{"formula": "Sc8C3OSe3", "sg": "R-3m, No. 166", "xc": "DFT-r2SCAN", "resistivity times mean free path along worst axis [×10⁻¹⁶ Ω m²]": 54.7}
{"formula": "PdCu2Zn4 intermetallic", "sg": "I4/mmm, No. 139", "xc": "DFT-r2SCAN", "resistivity times mean free path along worst axis [×10⁻¹⁶ Ω m²]": 10.1}
{"formula": "barium scandium germanide (BaScGe)", "sg": "P4/nmm, No. 129", "xc": "DFT-r2SCAN", "resistivity times mean free path along worst axis [×10⁻¹⁶ Ω m²]": 47.5, "spin polarisation of current [%]": 29}
{"formula": "Ba2Ag15Ga2 intermetallic", "sg": "R-3m, No. 166", "xc": "DFT-r2SCAN", "resistivity times mean free path along worst axis [×10⁻¹⁶ Ω m²]": 22.9}
{"formula": "copper gallium phosphide (Cu5GaP)", "sg": "P4/mmm, No. 123", "xc": "DFT-r2SCAN", "resistivity times mean free path along worst axis [×10⁻¹⁶ Ω m²]": 11.5}
{"formula": "rubidium gold fluoride (Rb6Au4F)", "sg": "P4/mnc, No. 128", "xc": "DFT-r2SCAN", "resistivity times mean free path along worst axis [×10⁻¹⁶ Ω m²]": 90.3}
{"formula": "Ca2Ir2Al", "sg": "Immm", "xc": "DFT-r2SCAN", "resistivity times mean free path along worst axis [×10⁻¹⁶ Ω m²]": 32.6}
{"formula": "NbWIrPt intermetallic", "sg": "Pmmm, No. 47", "xc": "DFT-r2SCAN", "resistivity times mean free path along worst axis [×10⁻¹⁶ Ω m²]": 9.85}
{"formula": "CuAl3 intermetallic", "sg": "P42/n, No. 86", "xc": "DFT-r2SCAN", "resistivity times mean free path along worst axis [×10⁻¹⁶ Ω m²]": 15.0}
{"formula": "V3FePt12 intermetallic", "sg": "P4/mmm, No. 123", "xc": "DFT-r2SCAN", "resistivity times mean free path along worst axis [×10⁻¹⁶ Ω m²]": 23.7, "spin polarisation of current [%]": 9}
{"formula": "lithium europium germanide (LiEuGe2)", "sg": "Pnma, No. 62", "xc": "DFT-r2SCAN", "resistivity times mean free path along worst axis [×10⁻¹⁶ Ω m²]": 50.1}
{"formula": "Ca2Zn6Al intermetallic", "sg": "P-3m1, No. 164", "xc": "DFT-r2SCAN", "resistivity times mean free path along worst axis [×10⁻¹⁶ Ω m²]": 15.1}
{"formula": "Pd4Pt5Ag2 intermetallic", "sg": "C2/m, No. 12", "xc": "DFT-r2SCAN", "resistivity times mean free path along worst axis [×10⁻¹⁶ Ω m²]": 18.2}
{"formula": "Na3Li4Sn2 intermetallic", "sg": "P-3m1, No. 164", "xc": "DFT-r2SCAN", "resistivity times mean free path along worst axis [×10⁻¹⁶ Ω m²]": 165}
{"formula": "La3Co7Al2 intermetallic", "sg": "R-3m, No. 166", "xc": "DFT-r2SCAN", "resistivity times mean free path along worst axis [×10⁻¹⁶ Ω m²]": 33.8}
{"formula": "La2YFeSn intermetallic", "sg": "P4/mmm, No. 123", "xc": "DFT-r2SCAN", "resistivity times mean free path along worst axis [×10⁻¹⁶ Ω m²]": 32.2}
{"formula": "IrZn5 intermetallic", "sg": "Cmmm, No. 65", "xc": "DFT-r2SCAN", "resistivity times mean free path along worst axis [×10⁻¹⁶ Ω m²]": 12.5}
{"formula": "Sc2Pd9Sn intermetallic", "sg": "P4/mmm, No. 123", "xc": "DFT-r2SCAN", "resistivity times mean free path along worst axis [×10⁻¹⁶ Ω m²]": 21.6}
{"formula": "W5Cr", "sg": "Cmmm", "xc": "DFT-r2SCAN", "resistivity times mean free path along worst axis [×10⁻¹⁶ Ω m²]": 11.5}
{"formula": "Zr2GeC MAX phase", "xc": "DFT-r2SCAN", "resistivity times mean free path along worst axis [×10⁻¹⁶ Ω m²]": 15.4}
{"formula": "barium rhodium germanide (BaRh3Ge6)", "sg": "Cmcm, No. 63", "xc": "DFT-r2SCAN", "resistivity times mean free path along worst axis [×10⁻¹⁶ Ω m²]": 95.7}
{"formula": "La4PtSn3", "sg": "Pmm2", "xc": "DFT-r2SCAN", "resistivity times mean free path along worst axis [×10⁻¹⁶ Ω m²]": 92.1, "spin polarisation of current [%]": 5}
{"formula": "nickel germanide (Ni5Ge3)", "sg": "C2/c, No. 15", "xc": "DFT-r2SCAN", "resistivity times mean free path along worst axis [×10⁻¹⁶ Ω m²]": 15.7}
{"formula": "Hf3Fe4Ge4", "sg": "Immm", "xc": "DFT-r2SCAN", "resistivity times mean free path along worst axis [×10⁻¹⁶ Ω m²]": 37.1}
{"formula": "molybdenum iron boride (MoFeB)", "sg": "Pnma, No. 62", "xc": "DFT-r2SCAN", "resistivity times mean free path along worst axis [×10⁻¹⁶ Ω m²]": 22.6}
{"formula": "cesium nickel plutonium selenide (CsNiPu2Se4)", "sg": "Cmcm, No. 63", "xc": "r²SCAN+rVV10", "resistivity times mean free path along worst axis [×10⁻¹⁶ Ω m²]": 282, "spin polarisation of current [%]": 100}
{"formula": "Y2Cr2Ge2C", "sg": "C2/m, No. 12", "xc": "DFT-r2SCAN", "resistivity times mean free path along worst axis [×10⁻¹⁶ Ω m²]": 79.4}
{"formula": "barium scandium chromium oxide (BaScCr2O8)", "sg": "P-3m1, No. 164", "xc": "r²SCAN+U", "resistivity times mean free path along worst axis [×10⁻¹⁶ Ω m²]": 330, "spin polarisation of current [%]": 100}
{"formula": "Ti5NbRu4 intermetallic", "sg": "P4/mmm, No. 123", "xc": "DFT-r2SCAN", "resistivity times mean free path along worst axis [×10⁻¹⁶ Ω m²]": 25.3}
{"formula": "Ba2Pt2In intermetallic", "sg": "Immm, No. 71", "xc": "DFT-r2SCAN", "resistivity times mean free path along worst axis [×10⁻¹⁶ Ω m²]": 49.4, "spin polarisation of current [%]": -13}
{"formula": "strontium calcium tantalum oxide (Sr2CaTaO6)", "sg": "P21/c, No. 14", "xc": "DFT-r2SCAN", "resistivity times mean free path along worst axis [×10⁻¹⁶ Ω m²]": 143, "spin polarisation of current [%]": -100}
{"formula": "ScNi2Au intermetallic", "sg": "P4/mmm, No. 123", "xc": "DFT-r2SCAN", "resistivity times mean free path along worst axis [×10⁻¹⁶ Ω m²]": 58.6}